Computed values

Compound & System & Method & Remark & Electron barrier height for polarization directed away from the interface [eV] & E$_{C}$ − E$_{F}$ at the interface that the polarisation points towards [eV] & Hole injection barrier at the electrode from which the polarization points away [eV] & Depth of the valence-band maximum below the electrode Fermi level (P toward the interface) [eV] \\
\hline
TiN/Al$_{0.67}$Sc$_{0.33}$N/TiN stack in short circuit ((0001)-oriented wurtzite film, Ti-terminated (111) electrodes) & 8 cation planes thick, ordered alloy with zigzag chains of the rarer cation, rock-salt TiN strained to fit the film, abrupt single-domain model, with Hf in place of all the outermost cations at its top interface, polarized away from the top interface & HSE06 band edges on the r2SCAN+rVV10 line-up & this method missed its lab check; the electrode is strained by up to 5.6% & 1.12 & 2.17 & 3.21 & 2.17 \\
shorted metal-ferroelectric-metal structure of Pca2_1 Hf$_{0.5}$Zr$_{0.5}$O$_{2}$(111) with Ru(0001) as top and bottom electrodes & 6-cation-layer film, cation-ordered, strained hcp Ru electrodes matching the film, abrupt single domain, cubic fluorite taken as zero polarization, Mo in place of Ru in the top electrode's first plane, the top interface at the head of P & RPBE on r2SCAN+rVV10 geometries & the same calculation in HSE06 missed its lab check & 1.57 & 1.15 & 2.56 & 2.98 \\
a shorted capacitor of polar (Pca21) Hf0.5Zr0.5O2 (001) between N-ended TiN(111) electrodes & 8 cation planes thick, ordered alloy, rock-salt TiN strained to fit the film, abrupt single-domain model, polarization counted from cubic fluorite, with 1/2 H added for each outermost cation at its top interface, polarized toward the top interface & r2SCAN+rVV10 & the same calculation in HSE06 missed its lab check; an electrode reconstructed & 2.67 & 3.93 & 1.98 & 0.71 \\
Pca2_1 Hf$_{0.5}$Zr$_{0.5}$O$_{2}$(001) ferroelectric capacitor with Cu(001) electrodes under short-circuit boundary conditions & film thickness 8 cation planes, chemically ordered alloy, face-centered cubic copper strained in-plane to match the film, atomically sharp interfaces, single-domain state, P measured from cubic fluorite & HSE06 band edges on the r2SCAN+rVV10 line-up & this method missed its lab check & 2.19 & 2.54 & 3.57 & 3.21 \\